We ran DD-r2SCANH on the point defect As_N in Y3NO3 in No. 166 (1 in 4) and found that its calculated widest gap in the density of states around EF is 3.110 eV and its calculated energy gap between occupied and unoccupied states is 3.110 eV.

When F substituting for O (site 5 of 6) in K2Cu3Se4O12 in P-1 (1 in 24) is calculated with HISS (remark: doubtful), the calculated widest gap in the density of states around EF is 1.278 eV.

When a neutral Se-on-S antisite (site 1 of 2) in Cd4SSe3 in Pm (32-atom cell) is calculated with HSE12, the calculated widest gap in the density of states around EF is 1.919 eV and the calculated energy gap between occupied and unoccupied states is 1.919 eV.

When the point defect Ge_Ga (site 1 of 2) in AlGaB2N4 in No. 156 (25% Ge) is calculated with PBEsol+D3(BJ) (remark: doubtful: the moment doesn't fit the electron count, so bands are partly filled on this k-mesh), the calculated widest gap in the density of states around EF is 0.553 eV and the calculated energy gap between occupied and unoccupied states is 0.000 eV.